{"formula": "gas-phase reaction Nb(SiH3)F4 → NbF4 + SiH3", "xc": "a collision-limit estimate on CCSD(T)//PBE0-D3(BJ)", "remark": "not checked against measurements", "log10 of an upper bound on the high-pressure rate constant in s⁻¹ (200 °C)": -1.4, "log10 of an upper bound on the high-pressure rate constant in s⁻¹ (300 °C)": 2.0, "log10 of an upper bound on the high-pressure rate constant in s⁻¹ (400 °C)": 4.3}
{"formula": "gas-phase reaction [B(SiH3)3]2 → 2 B(SiH3)3", "xc": "a collision-limit estimate on CCSD(T)//PBE0-D3(BJ)", "remark": "not checked against measurements", "log10 of an upper bound on the high-pressure rate constant in s⁻¹ (200 °C)": -2.9, "log10 of an upper bound on the high-pressure rate constant in s⁻¹ (300 °C)": 1.1, "log10 of an upper bound on the high-pressure rate constant in s⁻¹ (400 °C)": 3.8}
{"formula": "gas-phase reaction HfCpMe3 → HfCpMe2 + Me", "xc": "a collision-limit estimate on r2SCAN-D4//PBE0-D3(BJ)", "remark": "not checked against measurements", "log10 of an upper bound on the high-pressure rate constant in s⁻¹ (200 °C)": -15.8, "log10 of an upper bound on the high-pressure rate constant in s⁻¹ (300 °C)": -9.9, "log10 of an upper bound on the high-pressure rate constant in s⁻¹ (400 °C)": -5.8}
{"formula": "gas-phase reaction RhH(PF3)4 → RhH(PF3)3 + PF3", "xc": "a collision-limit estimate on CCSD(T)//PBE0-D3(BJ)", "remark": "not checked against measurements", "log10 of an upper bound on the high-pressure rate constant in s⁻¹ (200 °C)": 5.5, "log10 of an upper bound on the high-pressure rate constant in s⁻¹ (300 °C)": 8.1, "log10 of an upper bound on the high-pressure rate constant in s⁻¹ (400 °C)": 9.8}
{"formula": "gas-phase reaction Hf(NHtBu)(OMe)3 → Hf(OMe)3 + NHtBu", "xc": "a collision-limit estimate on ωB97M-V//PBE0-D3(BJ)", "remark": "not checked against measurements", "log10 of an upper bound on the high-pressure rate constant in s⁻¹ (200 °C)": -24.9, "log10 of an upper bound on the high-pressure rate constant in s⁻¹ (300 °C)": -16.9, "log10 of an upper bound on the high-pressure rate constant in s⁻¹ (400 °C)": -11.3}
{"formula": "the gas-phase reaction MnCp(CO)2(NMe3) → MnCp(CO)(NMe3) + CO", "xc": "a collision-limit estimate on CCSD(T)//PBE0-D3(BJ)", "remark": "not checked against measurements; a ground state's spin is unsure", "log10 of an upper bound on the high-pressure rate constant in s⁻¹ (200 °C)": 0.0}
{"formula": "the gas-phase reaction TiCl3(Me-amd) → TiCl3 + Me-amd", "case": "Me-amd: N,N'-dimethylacetamidinato", "xc": "a collision-limit estimate on CCSD(T)//PBE0-D3(BJ)", "remark": "not checked against measurements; the program warned about an electronic state", "log10 of an upper bound on the high-pressure rate constant in s⁻¹ (200 °C)": -21.0, "log10 of an upper bound on the high-pressure rate constant in s⁻¹ (300 °C)": -14.0, "log10 of an upper bound on the high-pressure rate constant in s⁻¹ (400 °C)": -9.1}
{"formula": "gas-phase reaction [ZnCl(OMe)]2 → 2 ZnCl(OMe)", "xc": "a collision-limit estimate on r2SCAN-D4//PBE0-D3(BJ)", "remark": "not checked against measurements", "log10 of an upper bound on the high-pressure rate constant in s⁻¹ (200 °C)": -1.5, "log10 of an upper bound on the high-pressure rate constant in s⁻¹ (300 °C)": 2.1}
{"formula": "gas-phase reaction Mn(CO)5 → Mn(CO)4 + CO", "xc": "a collision-limit estimate on CCSD(T)//PBE0-D3(BJ)", "remark": "not checked against measurements; a ground state's spin is unsure; a large T1 diagnostic; the program warned about an electronic state; at the collision or kT/h limit", "log10 of an upper bound on the high-pressure rate constant in s⁻¹ (200 °C)": 13.0, "log10 of an upper bound on the high-pressure rate constant in s⁻¹ (300 °C)": 13.1, "log10 of an upper bound on the high-pressure rate constant in s⁻¹ (400 °C)": 13.1}
{"formula": "gas-phase reaction Co(triaz)2 → Co(triaz) + triaz", "case": "triaz: 1,3-diisopropyltriazenido", "xc": "a collision-limit estimate on r2SCAN-D4//PBE0-D3(BJ)", "remark": "not checked against measurements; a ground state's spin is unsure", "log10 of an upper bound on the high-pressure rate constant in s⁻¹ (200 °C)": -18.5, "log10 of an upper bound on the high-pressure rate constant in s⁻¹ (300 °C)": -11.7, "log10 of an upper bound on the high-pressure rate constant in s⁻¹ (400 °C)": -6.8}
{"formula": "the gas-phase reaction AlH2Me → AlH2 + Me", "xc": "a collision-limit estimate on ωB97M(2)//PBE0-D3(BJ)", "remark": "not checked against measurements", "log10 of an upper bound on the high-pressure rate constant in s⁻¹ (200 °C)": -21.3, "log10 of an upper bound on the high-pressure rate constant in s⁻¹ (300 °C)": -14.6, "log10 of an upper bound on the high-pressure rate constant in s⁻¹ (400 °C)": -9.8}
{"formula": "gas-phase reaction SiF3(Me-amd) → SiF3 + Me-amd", "case": "Me-amd: N,N'-dimethylacetamidinato", "xc": "a collision-limit estimate on CCSD(T)//PBE0-D3(BJ)", "remark": "not checked against measurements; the program warned about an electronic state", "log10 of an upper bound on the high-pressure rate constant in s⁻¹ (200 °C)": -30.6, "log10 of an upper bound on the high-pressure rate constant in s⁻¹ (300 °C)": -21.8, "log10 of an upper bound on the high-pressure rate constant in s⁻¹ (400 °C)": -15.6}